ZnPd6Mo [P4/mmm], neutral Zn on the Pd site (next to 4 Mo and 8 Pd), 32-atom cell, from the pure elements; r²SCAN; defect formation enthalpy ΔH_f: -0.2 eV
PbZr2Sr3O9 [P-3m1]; HSE; formation enthalpy: -2.8 eV/atom
ZnCaGe [P63/mmc], neutral Ca vacancy, 24-atom cell, from the pure elements; r²SCAN; defect formation enthalpy ΔH_f: 3.5 eV
Al9CoMo2 [P1], neutral Al on the Mo site (next to 9 Al and 3 Co), 36-atom cell, from the pure elements; r²SCAN; defect formation enthalpy ΔH_f: -0.3 eV